Sn1 Te1 in P6_3/mmc, No. 194 / HSE06 hybrid DFT (remark: doubtful: it includes the strain energy of another functional's geometry) / formation energy per atom: -0.21 eV atom⁻¹; vs experimental value: Sn1 Te1 (Fm-3m): formation enthalpy -60.7 kJ/mol (298 K)
Nb2Ti3N5 in P-6m2 / PET-OMat-S (machine-learned potential) (remark: without LO-TO splitting) / highest-frequency Γ mode without LO–TO splitting: 609 cm⁻¹
S3 Si1 Tl2 in C2/m, No. 12 / PET-MAD-S 1.6 (machine-learned potential) (remark: without LO-TO splitting) / highest-frequency Γ mode without LO–TO splitting: 556 cm⁻¹
Mg1 O6 Sc2 Si1 in P-6m2, No. 187 / SevenNet-0 (machine-learned potential) / Hill shear modulus: 38.73 GPa / Hill-averaged Young's modulus: 107.5 GPa / stiffness matrix element C11: 211.9 GPa / stiffness matrix element C12: 190.1 GPa / stiffness matrix element C13: 116.5 GPa / stiffness matrix element C33: 188.6 GPa
Co4 Ti3 in I4/mmm, No. 139 / LAK (remark: doubtful) / calculated energy gap: 0.00 eV
tetragonal Mo2N, uniaxially strained by +1.6% along [110] / DFT (PBEsol) / calculated energy gap: 0.00 eV; vs experimental value: unstrained Mo2N (phase not stated): band gap 0 eV (a metal, no gap)
F2 O1 Sb2 Sr2 Ti2 in I4/mmm, No. 139 / DFT (PBEsol) / density of states N(E) averaged over approximately E_F ± 0.2 eV: 0.394 states/eV per atom
ordered Mg0.8Zn0.2Te in R3m, No. 160 / sX-LDA / calculated direct band gap: 2.245 eV